First-principles data

crystal; space group; case; functional; remark; result
CaCu2O3; No. 59; Sc atom occupying a Cu lattice site, doped with 25% scandium; r2SCAN; doubtful; length of lattice vector b 10.47 Å
W2B3; No. 44; (100) slab, 6.1 Å slab; PET-OMAD-S (machine-learned potential); -; γ_surf 3.47 J/m²
Au5Ag2Cu; No. 12; neutral Au vacancy (next to 8 Au and 4 Cu), 32-atom supercell, referenced to the pure elements; PET-OMat-S (machine-learned potential); -; defect formation energy 0.59 eV
Ti4Ta4W3; No. 12; (110) slab, 8.9 Å slab; GAM; -; D(E) averaged from about 0.2 eV below to about 0.2 eV above EF 1.313 states/eV per atom
Sn3Si3C2; Pmm2; -; r2SCAN; -; "lattice parameter a 3.731 Å; length of lattice vector b 3.811 Å; unit-cell edge length c 10.92 Å; crystallographic density Dx 4.965 g/cm3; average distance from each atom to its closest neighbor 2.251 Å; average nearest-neighbor distance around Sn (CN = 4) 2.387 Å"
ordered MgIn0.5Ga0.5; No. 123; -; PBEsol; -; D(E) averaged from about 0.4 eV below to about 0.4 eV above EF 0.372 states/eV per atom
Mg5CuO6; C2/m; Ag substituting for Cu, 1 in 4; HSE06; doubtful; calculated widest DOS gap near the Fermi level EF 2.156 eV
SrMg2O3; No. 71; -; r2SCAN; -; volume per atom 12.2 Å³/atom
HfZr3VN5; No. 107; neutral Zr vacancy (site 2 of 3), 50-atom supercell, referenced to the pure elements; SevenNet-l3i5 (machine-learned potential); not the ground state; defect formation energy 2.60 eV
fluorite neptunium(IV) oxide; -; (110) slab, 5.6 Å slab; r2SCAN; -; magnetization M 1.00 μB per atom
Ca3YPt4; I4/mmm; neutral Ca vacancy (8-fold site), 32-atom cell; HSE06; -; D(E) averaged from about 0.4 eV below to about 0.4 eV above EF 0.207 states/eV per atom
Sc2Ru12P7; P-6; -; r2SCAN; -; D(E) averaged from about 0.4 eV below to about 0.4 eV above EF 0.491 states/eV per atom
ScFe4P2; P42/mnm; -; r2SCAN; doubtful; volume per atom 13.1 Å³/atom
ilmenite cadmium metastannate; No. 148; P atom occupying a Sn lattice site, sublattice concentration 1/8; HSE06; doubtful: it includes the strain energy of another functional's geometry; ΔE_sub 0.31 eV
TaPt; No. 51; Al atom occupying a Pt lattice site, sublattice concentration 1/16; HSEsol; -; D(E) averaged from about 0.4 eV below to about 0.4 eV above EF 0.568 states/eV per atom
TaMo2N3; No. 162; -; PBEsol; -; "D(E) averaged from about 0.4 eV below to about 0.4 eV above EF 0.429 states/eV per atom; Hill-averaged shear modulus GH 219.6 GPa; Young's modulus (Voigt–Reuss–Hill average) 549.8 GPa; C11 573.9 GPa; C12 254.5 GPa; C13 217.2 GPa"